Computed values

At the PBEsol ΔSCF on r2SCAN+rVV10 geometries level, a Cl atom (bonded to Mo; Cl-Mo 2.24 Å) of intact adsorbed MoOCl4 on dehydrated a-SiO₂ (strained, exposed Si sites, 1.4 free OH nm⁻²) (0.69 nm⁻² coverage) (remark: not checked against measurements; one small patch, and a learned potential made the glass; the surface is metastable, as it has a lower form; at best metastable, as a reacted form is lower; less sure, as electrons probably drifted into a level that the hole pulls down) shows a Cl 2p3/2 binding energy shift relative to Cl bonded to Mo in gas-phase MoOCl₄ of 0.15 eV.
According to r2SCAN ΔSCF on r2SCAN+rVV10 geometries, a Cl atom (bonded to Nb, and to Ru of the surface; one of 2 alike) of intact adsorbed NbCl5 on bare Ru(0001) surface (0.99 nm⁻² coverage) (remark: not checked against measurements) has a chemical shift ΔE_b of the Cl 2p3/2 photoelectron line against NbCl₅ vapour (Cl on Nb, 2.32 Å from its non-hydrogen neighbour) once the substrate's work function before adsorption is added of -1.59 eV, an initial-state part of the Cl 2p3/2 shift (relative to Cl bonded to Nb in gaseous NbCl5, 2.32 Å from its heavy neighbour, after adding the adsorbate-free surface's work function) of 0.78 eV and a final-state (screening) part of the Cl 2p3/2 shift (relative to Cl bonded to Nb in gaseous NbCl5, 2.32 Å from its heavy neighbour, after adding the adsorbate-free surface's work function) of -2.37 eV.
According to PBEsol ΔSCF on r2SCAN+rVV10 geometries, a Cl atom (bonded to 3 Mo of the surface) of the adsorbed product of the step TiCl4 → TiCl3* + Cl* on O-covered Mo(110) (0.50 ML, threefold sites, 2×1) (0.89 nm⁻² coverage) (remark: not checked against measurements; the product may have lower forms) has a Cl 2p3/2 BE shift (after adding the work function of the surface without adsorbates, reference: Cl attached to Ti in TiCl₄ vapor) of -1.92 eV.
At the PBEsol ΔSCF on r2SCAN+rVV10 geometries level, a Cl atom (in Cl3Ti; bonded to Ti, and to Al of the surface) of reacted TiCl4 (split into Cl3Ti (on Al and O) and Cl (on Al)) on pristine am-Al₂O₃ surface (0.90 nm⁻² coverage) (remark: not checked against measurements; one small patch, and a learned potential made the glass; other products may be lower) shows a Cl 2p3/2 binding energy shift relative to Cl bonded to Ti in gas-phase TiCl₄ of -0.23 eV.